First-principles data

crystal  system  theory  ¹⁷O isotropic hyperfine coupling constant [MHz]  axial component of the ¹⁷O hyperfine tensor, (A∥ − A$_{iso}$)/2 [MHz]  C$_Q$(¹⁷O) [MHz]  asymmetry parameter η  Voronoi atomic spin population ρ [electrons]  atomic s spin population ρ$_s$ (PAW sphere) [electrons]
α-aluminum(III) oxide  substitutional La on the Al site (La$_\text{Al}$), charge +1, spin 1/2, about C1 symmetry, nucleus: O with 3 Al at 1.86 to 1.95 Å, 1 O at 2.08 Å and 1 La at 2.22 Å, 2.08 Å from the atom with the most spin  HSE06  -75.7  -65.3  -5.72  0.31  0.379  0.012